| Compound | Space group | Method | Result |
|---|---|---|---|
| orthorhombic Ni<sub>3</sub>Cu<sub>2</sub>Ge | #65 | DFT-r2SCAN | 4p-projected electron count per Ge site in the occupied bands 3.1; occupied Ge 4p band center relative to the Fermi level -4.91 eV |
| orthorhombic Ca<sub>7</sub>Sn<sub>3</sub>O<sub>2</sub> | #65 | DFT-r2SCAN | 5s-projected electron count per Sn site in the occupied bands 1.7; occupied Sn 5s band center relative to the Fermi level -7.07 eV; 5p-projected electron count per Sn site in the occupied bands 4.1; occupied Sn 5p band center relative to the Fermi level -1.62 eV; 2p-projected electron count per O site in the occupied bands 5.4; occupied O 2p band center relative to the Fermi level -4.75 eV |
| monoclinic NaLa<sub>2</sub>RuO<sub>6</sub> | #14 | DFT-r2SCAN | 2p-projected electron count per O site in the occupied bands 4.8; O 2p-band center vs. VBM (occupied states) -2.48 eV |
| orthorhombic RbEuZrF<sub>7</sub> | #63 | DFT-r2SCAN | 4p-projected electron count per Rb site in the occupied bands 6.0; Rb 4p-band center vs. VBM (occupied states) -13.52 eV; 5d-projected electron count per Eu site in the occupied bands 0.6; Eu 5d-band center vs. VBM (occupied states) -8.45 eV; 4f-projected electron count per Eu site in the occupied bands 6.9; Eu 4f-band center vs. VBM (occupied states) -0.10 eV |
| orthorhombic Ti<sub>2</sub>Pd<sub>8</sub>P | #71 | DFT-r2SCAN | 3d-projected electron count per Ti site in the occupied bands 2.6; occupied Ti 3d band center relative to the Fermi level -2.60 eV; 4d-projected electron count per Pd site in the occupied bands 9.2; occupied Pd 4d band center relative to the Fermi level -3.52 eV; 3p-projected electron count per P site in the occupied bands 3.5; occupied P 3p band center relative to the Fermi level -5.43 eV |
| monoclinic Y<sub>3</sub>Cu<sub>3</sub>Al | #12 | DFT-r2SCAN | 4d-projected electron count per Y site in the occupied bands 2.1; occupied Y 4d band center relative to the Fermi level -1.82 eV; 3d-projected electron count per Cu site in the occupied bands 9.7; occupied Cu 3d band center relative to the Fermi level -3.37 eV; 3p-projected electron count per Al site in the occupied bands 2.6; occupied Al 3p band center relative to the Fermi level -2.51 eV |
| tetragonal SrPd<sub>3</sub>B | #107 | DFT-r2SCAN | 4d-projected electron count per Pd site in the occupied bands 9.3; occupied Pd 4d band center relative to the Fermi level -3.16 eV; 2p-projected electron count per B site in the occupied bands 2.4; occupied B 2p band center relative to the Fermi level -3.85 eV |
| monoclinic Ca<sub>2</sub>AuGa<sub>3</sub> | #8 | DFT-r2SCAN | 5d-projected electron count per Au site in the occupied bands 9.7; occupied Au 5d band center relative to the Fermi level -5.00 eV; 4s-projected electron count per Ga site in the occupied bands 1.3; occupied Ga 4s band center relative to the Fermi level -6.53 eV; 4p-projected electron count per Ga site in the occupied bands 2.6; occupied Ga 4p band center relative to the Fermi level -2.74 eV |
| trigonal RbKCeF<sub>6</sub> | #163 | DFT-r2SCAN | 4p-projected electron count per Rb site in the occupied bands 6.0; Rb 4p-band center vs. VBM (occupied states) -6.28 eV; 3p-projected electron count per K site in the occupied bands 6.0; K 3p-band center vs. VBM (occupied states) -9.07 eV; 5d-projected electron count per Ce site in the occupied bands 1.2; Ce 5d-band center vs. VBM (occupied states) -1.53 eV |
| tetragonal Ta<sub>2</sub>RuPd | #123 | DFT-r2SCAN | 5d-projected electron count per Ta site in the occupied bands 3.9; occupied Ta 5d band center relative to the Fermi level -2.71 eV; 4d-projected electron count per Ru site in the occupied bands 7.2; occupied Ru 4d band center relative to the Fermi level -3.04 eV; 4d-projected electron count per Pd site in the occupied bands 9.2; occupied Pd 4d band center relative to the Fermi level -3.92 eV |
| orthorhombic Ca<sub>6</sub>Pd<sub>5</sub> | #71 | DFT-r2SCAN | 4d-projected electron count per Pd site in the occupied bands 9.7; occupied Pd 4d band center relative to the Fermi level -2.77 eV |
| monoclinic C<sub>9</sub>H<sub>3</sub>Cl<sub>2</sub>NO<sub>2</sub>S | #15 | r2SCAN+rVV10 | 2p-projected electron count per C site in the occupied bands 2.4; C 2p-band center vs. VBM (occupied states) -5.55 eV; 1s-projected electron count per H site in the occupied bands 0.6; H 1s-band center vs. VBM (occupied states) -6.76 eV; 2p-projected electron count per O site in the occupied bands 4.0; O 2p-band center vs. VBM (occupied states) -5.88 eV |
| orthorhombic MnIr<sub>6</sub>In<sub>5</sub> | #65 | DFT-r2SCAN | 5p-projected electron count per In site in the occupied bands 2.2; occupied In 5p band center relative to the Fermi level -4.80 eV |
| triclinic La<sub>5</sub>Co<sub>2</sub>Au<sub>2</sub> | #2 | DFT-r2SCAN | 5d-projected electron count per Au site in the occupied bands 9.5; occupied Au 5d band center relative to the Fermi level -5.00 eV |
| hexagonal ordered CaZnGe<sub>0.5</sub>Si<sub>0.5</sub> | #187 | DFT-r2SCAN | 3p-projected electron count per Si site in the occupied bands 4.3; occupied Si 3p band center relative to the Fermi level -2.53 eV |
| rhombohedral Rb<sub>4</sub>Ce<sub>3</sub>HfSe<sub>8</sub> | #166 | r2SCAN+rVV10 | 4p-projected electron count per Rb site in the occupied bands 6.0; occupied Rb 4p band center relative to the Fermi level -12.77 eV; 5d-projected electron count per Ce site in the occupied bands 1.8; 4f-projected electron count per Ce site in the occupied bands 1.3; occupied Ce 4f band center relative to the Fermi level -0.96 eV; 5d-projected electron count per Hf site in the occupied bands 2.6 |
| monoclinic La<sub>6</sub>PdIn<sub>3</sub> | #11 | DFT-r2SCAN | 5s-projected electron count per In site in the occupied bands 1.2; occupied In 5s band center relative to the Fermi level -5.36 eV; 5p-projected electron count per In site in the occupied bands 2.0; occupied In 5p band center relative to the Fermi level -1.44 eV |
| trigonal Ta<sub>3</sub>Te<sub>2</sub>Se<sub>4</sub> | #156 | r2SCAN+rVV10 | 4p-projected electron count per Se site in the occupied bands 4.4; occupied Se 4p band center relative to the Fermi level -3.21 eV |
| trigonal CaPdTeO<sub>6</sub> | #163 | DFT-r2SCAN | 2p-projected electron count per O site in the occupied bands 5.0; O 2p-band center vs. VBM (occupied states) -2.69 eV |
| monoclinic Lu<sub>6</sub>Ge<sub>4</sub>O<sub>17</sub> | #13 | DFT-r2SCAN | 4p-projected electron count per Ge site in the occupied bands 1.0; Ge 4p-band center vs. VBM (occupied states) -4.12 eV; 2p-projected electron count per O site in the occupied bands 5.0; O 2p-band center vs. VBM (occupied states) -2.30 eV |
| orthorhombic ordered RhSn<sub>0.5</sub>Ge<sub>0.5</sub> | #59 | DFT-r2SCAN | 4s-projected electron count per Ge site in the occupied bands 1.4; occupied Ge 4s band center relative to the Fermi level -9.44 eV; 4p-projected electron count per Ge site in the occupied bands 2.5; occupied Ge 4p band center relative to the Fermi level -4.17 eV |
| Hf3AuGa3 | C2/m | DFT-r2SCAN | 4p-projected electron count per Ga site in the occupied bands 2.5; occupied Ga 4p band center relative to the Fermi level -3.10 eV |
| In2NpSbO8 | Cmmm | DFT-r2SCAN | 5f-projected electron count per Np site in the occupied bands 3.7; Np 5f-band center vs. VBM (occupied states) -1.56 eV; 5s-projected electron count per Sb site in the occupied bands 0.7; Sb 5s-band center vs. VBM (occupied states) -8.84 eV; 5p-projected electron count per Sb site in the occupied bands 1.0; Sb 5p-band center vs. VBM (occupied states) -5.48 eV |
| monoclinic RaYF<sub>5</sub> | #15 | DFT-r2SCAN | 4d-projected electron count per Y site in the occupied bands 0.9; Y 4d-band center vs. VBM (occupied states) -1.93 eV; 2p-projected electron count per F site in the occupied bands 5.7; F 2p-band center vs. VBM (occupied states) -1.13 eV |